We ran r2SCAN, for the best-conducting or the mean polarisation on iridium hafnium silicide (Ir2HfSi) in Cmcm, No. 63 (remark: above a zero of ε1 at 1.44 eV that is too damped to count) and found that its energy of the lowest plasmon for the best-conducting or the mean polarisation is 22.95 eV.

We ran r2SCAN, for the best-conducting or the mean polarisation on NiAs-type SnIr in P6_3/mmc, No. 194 (remark: above a zero of ε1 at 1.33 eV that is too damped to count) and found that its energy of the lowest plasmon for the best-conducting or the mean polarisation is 16.29 eV.

When lithium yttrium telluride (LiY3Te4) in I4/mmm, No. 139 (wavelength: 633, thickness: 10) is calculated with PBEsol, for the best-conducting or the mean polarisation, the energy of the lowest plasmon for the best-conducting or the mean polarisation is 1.41 eV.

We ran r2SCAN, for the best-conducting or the mean polarisation on calcium scandium manganese silicide (Ca2ScMn6Si6) in I4/mmm, No. 139 (remark: above a zero of ε1 at 0.52 eV that is too damped to count) and found that its energy of the lowest plasmon for the best-conducting or the mean polarisation is 16.33 eV.

When intermetallic Cu7Zn9 in Pm-3m, No. 221 is calculated with r2SCAN, for the best-conducting or the mean polarisation, the energy of the lowest plasmon for the best-conducting or the mean polarisation is 2.24 eV.

When Ag3TeSe4 in Cmmm, No. 65 is calculated with r2SCAN+rVV10, for the best-conducting or the mean polarisation (remark: above a zero of ε1 at 0.91 eV that is too damped to count), the energy of the lowest plasmon for the best-conducting or the mean polarisation is 16.25 eV.

We ran r2SCAN, for the best-conducting or the mean polarisation on CoAl6 in Cmcm and found that its energy of the lowest plasmon for the best-conducting or the mean polarisation is 17.37 eV.

When hafnium antimonide (HfSb) in Cmcm, No. 63 is calculated with r2SCAN, for the best-conducting or the mean polarisation (remark: above a zero of ε1 at 0.35 eV that is too damped to count), the energy of the lowest plasmon for the best-conducting or the mean polarisation is 17.81 eV.

We ran r2SCAN, for the best-conducting or the mean polarisation on full-Heusler SnMnRh2 (remark: above a zero of ε1 at 1.25 eV that is too damped to count) and found that its energy of the lowest plasmon for the best-conducting or the mean polarisation is 6.14 eV.

We ran PBEsol, for the best-conducting or the mean polarisation on intermetallic Y2Co2Zn in Immm, No. 71 (wavelength: 555, thickness: 200) (remark: above a zero of ε1 at 0.47 eV that is too damped to count) and found that its energy of the lowest plasmon for the best-conducting or the mean polarisation is 12.99 eV.

When cobalt germanide (Co2Ge) in Pnma, No. 62 is calculated with r2SCAN, for the best-conducting or the mean polarisation (remark: above a zero of ε1 at 1.20 eV that is too damped to count), the energy of the lowest plasmon for the best-conducting or the mean polarisation is 21.63 eV.

When intermetallic Fe3Pd8 in I4/mmm, No. 139 is calculated with r2SCAN, for the best-conducting or the mean polarisation, the energy of the lowest plasmon for the best-conducting or the mean polarisation is 8.14 eV.